Calculated properties

Crystal, Space group, System, Method, Result
TiNiSi2, -, "(100) film, about 11 Å thick (on the ordered crystal's own axes), with Hf for the outermost Ti", HSE06, work function 4.22 eV
In2Al3N5, I-4m2, "C substituting for N (site 3 of 3), 1 in 25", r2SCAN, net spin moment of the cell 1 μB; largest spin moment on one atom 0.401 μB
AlNa3F6, P21/c, "substitutional silicon on the aluminum site, 1 in 4", r2SCAN, lattice constant a 5.431 Å; lattice constant b 5.642 Å; lattice constant c 9.482 Å; mean distance from the doped site to its 6 nearest neighbours 1.710 Å; change in volume per atom 3.599 %
A15 AuTa3, Pm-3n, "substitutional iridium on the gold site, 1 in 8", BEEF-vdW, density of states within about 0.4 eV of the Fermi level 1.072 states/eV per atom
CaRbCl3, R3c, "neutral calcium vacancy defect, 40-atom cell", r2SCAN, calculated widest gap near the Fermi level 5.911 eV; calculated gap between filled and empty levels 0.000 eV
Nb2Ta2Ti (100), C2/m, 20.0 Å film, r2SCAN+SOC, work function 3.89 eV
Pt3Ti2 (001), Cmcm, 9.2 Å film, HSE06, calculated band gap 0.00 eV
Al2Ga2BAs5 (11-20), R3m, 7.8 Å film, r2SCAN+rVV10, calculated band gap 1.19 eV